Calculated properties

1. Pt2BiSb in Pmmn: r2SCAN+rVV10 bulk elastic modulus 133 GPa
2. monoclinic KHf₁₂B₁₆Bi₇ in Pm: r2SCAN+rVV10 bulk elastic modulus 61 GPa
3. tetragonal NiPt₂Zn in P4/mmm: r²SCAN bulk elastic modulus 213 GPa
4. Ni3Ga2Te2 in R-3m: r²SCAN bulk elastic modulus 45 GPa
5. triclinic EuMg₃(BF₄)₈ in P-1: r2SCAN+rVV10 bulk elastic modulus 24 GPa
6. orthorhombic WMn₂B₄ in Immm: r²SCAN bulk elastic modulus 274 GPa
7. hexagonal ThCo₂Be₃Al₆ in P6/mmm: r²SCAN bulk elastic modulus 117 GPa
8. triclinic CrZr₃₀TiO₁₅N₃₃ in P1: r²SCAN bulk elastic modulus 198 GPa
9. orthorhombic Na₂SnGeP₂ in Pmc2₁: r2SCAN+rVV10 bulk elastic modulus 40 GPa
10. trigonal SrCa₂GeS₄ in P3m1: r²SCAN bulk elastic modulus 50 GPa
11. tetragonal gadolinium copper oxide (Gd₂CuO₄) in I4/mmm: r2SCAN+U+rVV10 bulk elastic modulus 162 GPa
12. Pt5Ga3 in Pbam: r²SCAN bulk elastic modulus 202 GPa
13. orthorhombic AlTiVO₄ in Imma: r²SCAN bulk elastic modulus 209 GPa
14. ThRuAlH2 in P63/mmc: r²SCAN bulk elastic modulus 119 GPa
15. SrTi4(AsO4)6 in R-3: r²SCAN bulk elastic modulus 60 GPa
16. rhombohedral CsNb₃O₆ in R-3: r2SCAN+rVV10 bulk elastic modulus 84 GPa
17. Ni(NO3)2 in P21/c: r2SCAN+U bulk elastic modulus 41 GPa
18. tetragonal Cs₂SrTi₂O₆ in I4/mmm: r²SCAN bulk elastic modulus 53 GPa
19. tetragonal copper(II) aluminate (CuAl₂O₄) in I4₁/amd: r2SCAN+U+rVV10 bulk elastic modulus 209 GPa
20. cubic Sm₆Ni₁₆AlSi₆ in Fm-3m: r²SCAN bulk elastic modulus 135 GPa
21. orthorhombic NiPbBi₂ in Pnma: GGA-PBEsol bulk elastic modulus 44 GPa
22. Ta14HgTe2Se2 in P-4m2: r2SCAN+rVV10 bulk elastic modulus 54 GPa
23. SnTc2Br6 in P3: r²SCAN bulk elastic modulus 20 GPa
24. cubic MgCu₄In in F-43m: r²SCAN bulk elastic modulus 114 GPa